| formula | space group | case | theory | remark | off-site displacement of Cl relative to the nearest Si site of the defect-free lattice [Å] |
|---|---|---|---|---|---|
| Ti5Si3 | P6_3/mcm, #193 | Cl on Si's site near Si on Ti's site, substituting one 4d Ti atom | r2SCAN meta-GGA | probably only metastable against splitting into two defects | 0.24 |